Compound; Space group; Case; Functional; Remark; Result
Si(100)-(2×1) with Br-saturated dimers (1 Br on each dimer Si); -; recoil ejection of SiBr from the surface, recoil group: whole SiBr, direction: outward normal, Si-Si bonds to surface: 3, depth of group's Si below highest atom: 2.10 Å, cell: 1.18 nm², temperature: 0 K; HSE06 on r²SCAN geometries; the same calculation in r2SCAN missed its lab check on differences between elements' cohesive energies; unrelaxed removal energy of neutral SiBr (all atoms fixed) 6.19 eV
zinc blende gallium(III) phosphide; F-43m; Re dopant on a Ga site, spin magnetic moments of 0 and 1 μB in charge states 0 and -1, respectively; HSE; such values missed their lab check; "lattice relaxation energy in charge state 0, starting from the relaxed structure of charge state -1 0.18 eV; Huang-Rhys parameter for charge state 0, from the relaxed geometry of charge state -1 9.5; effective mode energy in charge state 0, one-dimensional 0/-1 configuration coordinate 17 meV; lattice relaxation energy in charge state -1, starting from the relaxed structure of charge state 0 0.16 eV; Huang-Rhys parameter for charge state -1, from the relaxed geometry of charge state 0 9.0; effective mode energy in charge state -1, one-dimensional 0/-1 configuration coordinate 16 meV"
(0001)-oriented β-Si3N4 with 6.0 NH2 and 6.0 NH surface species per nm²; -; band of the antisymmetric N-H stretch of weakly hydrogen-bonded NH2 bonded to Si (one mode per cell) at the reacting site after the step N-H* + RuCp2 → N-Ru(C5H5)* + CpH, 1.5 nm² per periodic cell; GGA-PBEsol; "not checked against measurements; the product may have lower forms; rough, from few k-points"; in-plane IR intensity per cell (x + y) 400 km/mol
amorphous ternary oxide containing gallium and zinc in a mole ratio of 2 to 1; -; "Ga atom (bonded to 4 O; 3.30 Å from the defect) at interstitial H (charge +1; as a hydroxyl; nearest metals Zn at 2.3 Å, Ga at 2.4 Å, Zn at 2.8 Å, Ga at 3.0 Å and Ga at 3.1 Å)"; r²SCAN; "such values missed their lab check; a learned potential made the glass; the sign means little, as η is near 1"; "⁷¹Ga QCC (C_Q) 9.8 MHz; quadrupolar asymmetry 0.93"
intermediate of the gas-phase protolysis Si(CH3)3(N(CH3)2) + HBr → SiBr(CH3)3 + HN(CH3)2; -; multiplicity = 1, with the newly formed H-N bond, the pre-existing Si-N bond and no other reacting bond; r²SCAN-D4//ωB97X-D3(BJ); not checked against measurements; enthalpy relative to the separated reactants at 298 K -72.2 kJ mol⁻¹
fluorinated monoclinic ZrO2(-111), with 18.0 F per nm²; -; "reaction Zr(CH3COO)3* + F* → Zr vacancy + ZrF(CH3COO)3(g) at a top Zr atom (originally bonded to 6 F; already out on the surface, 6.4 Å from its lattice site), in a rebuilt form of the surface, 1.33 nm² cell"; r²SCAN+rVV10; "not checked against measurements; includes a rearrangement of the surface; the surface has many rebuilt forms, and lower ones may exist; the surface is metastable, as it has a lower form"; desorption energy (E_des) of the etch product 4.32 eV
hydroxylated hexagonal-phase La2O3 (0001) (OH coverage = 10.0 nm⁻²); -; reaction OH* + NH3 → NH2* + H2O (surface group's replacement), in-plane supercell area 1.20 nm²; r²SCAN+rVV10; the product isn't quite the equation's; "La–N distance for the bond formed in the reaction, in the product 2.49 Å; H–O distance for the bond formed in the reaction, in the product 0.96 Å"
Ge–Ge oxidation in Ge(GeH3)(OH)2–GeH3 (Ge cluster model) by CH3CO3H(aq); -; multistep oxidation in 1 M etchant with 3 extra explicit solvent waters; r²SCAN-D4/SMD//B3LYP-D4; "this method missed its lab check; the change with temperature is unreliable; B3LYP-D4 and ωB97M-V disagree, so the saddle may be misplaced; ωB97M-V's barriers for Ge and SiGe are far above those from measured etch rates"; per-bond log10 TST rate (rate in s⁻¹) for 1 M etchant at T = 80 °C 1.7